Calculated properties

- sigma-phase AlTa2, 2.5 GPa: DFT-r2SCAN density of states within about 0.4 eV of the Fermi energy 0.564 states/eV per atom
- Hf3NbO8 (Amm2): DFT-r2SCAN (remark: doubtful: a missing or small moment may come from starting with too little spin, or none) density of states within about 0.4 eV of the Fermi energy 0.336 states/eV per atom
- Al2NbNi9 (P4/mmm), ε_[100] = +1.5%, uniaxial: optB88-vdW (remark: doubtful) density of states within about 0.4 eV of the Fermi energy 0.534 states/eV per atom
- Cr3MoO12 (Cmmm): DFT (LDA) (remark: doubtful) density of states within about 0.4 eV of the Fermi energy 0.463 states/eV per atom